[r²SCAN+rVV10] otherwise chlorine-covered, 2×1-reconstructed (001) surface of silicon, reaction I* + H* → HI(g) (recombinative desorption) at the two atoms of one dimer (Si-I and Si-H), slab area 2.36 nm² per cell (remark: the saddle may be that of another motion): ZPVE correction to the barrier = -0.07 eV